Q: What does DFT-r2SCAN give for a Si dangling bond (backed by two Si and one O) with P in place of the Si near the interface of Al2O3 on Si(001) (0.6 Å into the Si from interface 2, the lower (001) face of Si against Al2O3) (remark: one site in one model; not checked against measurements)?
A: The passivation reaction energy (negative if exothermic) exchanging atoms with black P and Si (Fermi level at mid-gap of Si) is -0.86 eV.